Formula  Space group  Case  Functional  Remark  Volume [Å³ per atom]
ordered Ti$_4$Zn$_{0.5}$Cd$_{0.5}$  Cmmm  -  HSE06 hybrid DFT  -  17.2
Ba2Cd2In  Immm  -  DFT (PBEsol)  -  33.1
Ga$_2$NSb  Pmc2$_1$  ε_[100] = -1.2%, uniaxial  optPBE-vdW  -  19.6
AgBC$_4$N$_4$  P$\bar{4}$3m  ε_[001] = -2%, uniaxial  DFT (PBEsol)  -  18.4
La3FeBi  R3m  -  r2SCAN meta-GGA  -  29.3
Ca2HgNBi  P4/mmm  -  PET-OMAD-S (machine-learned potential)  -  21.6
AlVO$_4$  F$\bar{4}$3m  -2% (001) biaxial strain  r2SCAN meta-GGA  -  20.7
ordered AlAs$_{0.6}$Sb$_{0.4}$  Imm2  +3% (001) biaxial strain  PET-MAD-S 1.6 (machine-learned potential)  -  26.2
CaNi$_3$ZnAl  P2/m  ε_[100] = -1.5%, uniaxial  AM05  -  14.5
TaMoRuPt  Pmmm  -  r2SCAN meta-GGA  -  15.3
antiperovskite Mn$_3$HgN  Pm$\bar{3}$m  -  DFT (PBEsol)  not the ground state  11.8
HfGeS$_2$  R$\bar{3}$m  -  DFT-LDA  -  20.7
CsKScInCl$_6$  R3  -  r2SCAN+rVV10  -  30.9
Ba$_4$PbO$_5$  I4  -  TM  -  20.4
LiAg$_4$Br$_5$  I4/m  -  r2SCANh  -  23.7
Pd$_2$Au  I4/mmm  -  r2SCAN meta-GGA  -  15.8